First-principles data

r²SCAN predicts that an In_Si center (site 4 of 4) in Sn₄Si₄CGe₇ (space group P1) (substituted fraction x = 1/8) has a calculated electronic gap between occupied and empty levels of 0.000 eV.
r²SCAN predicts that an Oᵢ[0] center in AgCuF₆ (space group P312) (calculated in a cell of 24 atoms) (remark: doubtful) has a calculated electronic gap between occupied and empty levels of 0.550 eV.
AM05 gives a Sb_Te center (site 4 of 6) in Cd₆HgSeTe₆ (space group R3m) (substituted fraction x = 1/18) (remark: doubtful: the moment doesn't fit the electron count, so bands are partly filled on this k-mesh) a calculated electronic gap between occupied and empty levels of 0.000 eV.
PBEsol gives a Ca_La center in LaSbP₂ (space group Cm) (substituted fraction x = 1/9) a calculated electronic gap between occupied and empty levels of 0.000 eV.